* adsorbate-free Co(0001), band of the symmetric Co-O stretch of O bonded to three Co (one mode per cell) at the reacting site after the step MoO2Cl2 → MoOCl2* + O*, cell area 0.8 nm²: GGA-PBEsol (remark: the product may have lower forms) bond length averaged over the stretching bonds 1.829 angstrom
* adsorbate-free Al(111), band of the Mo-F stretch of F bonded to Al and Mo (the 3rd highest in wavenumber of 3 such; one mode per cell) at the reacting site after the step MoF6 → MoF5* + F*, cell area 1.1 nm²: GGA-PBEsol (remark: the product may have lower forms) bond length averaged over the stretching bonds 2.171 angstrom
* Q³ α-cristobalite SiO₂(101) surface (4.9 SiOH nm⁻²), band of the Si-O stretch of OH bonded to Si (mixed with the bend of OH bonded to Si; motion of the slab's own bonds; 8 modes per cell) at the reacting site before the step O-H* + SiPh(OMe)3 → O-SiPh(OMe)2* + MeOH, cell area 1.6 nm²: r2SCAN+rVV10 bond length averaged over the stretching bonds 1.630 angstrom, k∥ (Cartesian, interatomic, along the bond) 26.4 eV/Å², weight of the assigned motion in the band 52 %
* hydroxylated α-Al₂O₃(11̄02) (4.1 terminal OH/nm², 4.1 bridging OH/nm²), band of the O-H stretch of hydrogen-bonded OH bonded to three Al (4 modes per cell) at the reacting site before the step O-H* + HfCl4 → O-HfCl3* + HCl, cell area 1.2 nm²: r2SCAN+rVV10 bond length averaged over the stretching bonds 1.013 angstrom, k∥ (Cartesian, interatomic, along the bond) 28.9 eV/Å², d(H···O) 1.65 angstrom